{"compound": "Fe7Co", "space_group": "Im-3m", "method": "DFT-PBE", "net spin moment [μ_B/atom]": 2.20}
{"compound": "LaMnSi₃", "space_group": "P6₃/mmc, #194", "method": "DFT-PBE", "net spin moment [μ_B/atom]": 0.24}
{"compound": "Cs₂LiFeF₆", "space_group": "P3̄m1, #164", "system": "cell parameters taken from Rb₂LiFeF₆", "method": "PBE+U", "net spin moment [μ_B/atom]": 0.50}
{"compound": "CoCu3", "space_group": "Pmm2", "method": "vdW-DF", "net spin moment [μ_B/atom]": 0.35}
{"compound": "Pb₂RuSnO₆", "space_group": "P4/mmm, #123", "method": "DFT-PBE", "remark": "doubtful", "net spin moment [μ_B/atom]": 0.13}
{"compound": "WVS₂Te₂", "space_group": "P3m1, #156", "system": "(0001) biaxial strain, ε = +1.5%", "method": "DFT (LDA)", "net spin moment [μ_B/atom]": 0.11}
{"compound": "FeNiO2", "space_group": "C2/m", "system": "-0.5% uniaxial strain along [010]", "method": "DFT (LDA)", "net spin moment [μ_B/atom]": 0.00}
{"compound": "MnSnO3", "space_group": "R3c", "system": "at 2.5 GPa", "method": "RPBE", "net spin moment [μ_B/atom]": 1.00}
{"compound": "FeAl", "space_group": "Pm-3m", "method": "DFT-PBEsol", "net spin moment [μ_B/atom]": 0.35}
{"compound": "RhNi2Zn2C2", "space_group": "Pbam", "method": "DFT-PBE", "net spin moment [μ_B/atom]": 0.00}
{"compound": "SrFe₂HfO₆", "space_group": "R32, #155", "system": "cell parameters taken from SrAl₂HfO₆", "method": "DFT-r2SCAN", "net spin moment [μ_B/atom]": 0.81}
{"compound": "spinel zinc manganite", "system": "uniaxial strain ε = +1.2% along [001]", "method": "DFT-PBEsol", "remark": "not the ground state", "net spin moment [μ_B/atom]": 1.14}